## Rh3PbGe2 (rhodium lead germanide) (#191)
r²SCAN results
shear modulus: 79 GPa
Young's modulus: 204 GPa

## InAl3As4 (indium aluminum arsenide) (#215)
r²SCAN results
shear modulus: 40 GPa
Young's modulus: 101 GPa

## Sc4C3 (scandium carbide) (#220)
r²SCAN results
shear modulus: 70 GPa
Young's modulus: 176 GPa

## intermetallic ScTiAu4 (#123)
r²SCAN results
shear modulus: 50 GPa
Young's modulus: 135 GPa

## CuW2O6 (R32)
r²SCAN results
shear modulus: 93 GPa
Young's modulus: 239 GPa

## intermetallic SrCo2Al9 (#36)
r²SCAN results
shear modulus: 57 GPa
Young's modulus: 142 GPa

## Li2CuIn2AlTe6 (#122)
r²SCAN results
shear modulus: 16 GPa
Young's modulus: 41 GPa

## TlIn3S3 (Pnnm)
r2SCAN+rVV10 results
shear modulus: 20 GPa
Young's modulus: 51 GPa

## Cs2HgCd4SnSe8 (#15)
r2SCAN+rVV10 results
shear modulus: 10 GPa
Young's modulus: 27 GPa

## AsTe2 (P21/c)
r2SCAN+D4 results
shear modulus: 11 GPa
Young's modulus: 27 GPa

## B2 ScRu (Pm-3m)
r²SCAN results
shear modulus: 59 GPa
Young's modulus: 156 GPa
experiment: Young's modulus 155 GPa (B2)

## Mg2CdZnSe4 (magnesium cadmium zinc selenide) (#121)
r2SCAN+rVV10 results
shear modulus: 19 GPa
Young's modulus: 50 GPa